Simulation summary

| Crystal | Symmetry | Functional | Atomic volume [Å³ per atom] |
|---|---|---|---|
| Fr3Cu3Sb2 | R-3m | r2SCAN+rVV10 | 35.3 |
| monoclinic Sr(BrO3)2·H2O | #15 | DFT (r2SCAN) | 13.2 |
| monoclinic Ba3F3N | #11 | DFT (r2SCAN) | 22.8 |
| Ho2CoGa8 | P4/mmm | DFT (r2SCAN) | 17.4 |
| tetragonal La2P2Y | #127 | r2SCAN+rVV10 | 25.5 |
| tetragonal CrIr6Mo | #123 | DFT (r2SCAN) | 14.2 |
| monoclinic CrMoSi4 | #12 | DFT (r2SCAN) | 12.5 |
| rhombohedral CaNiSrZn | #160 | r2SCAN+rVV10 | 28.4 |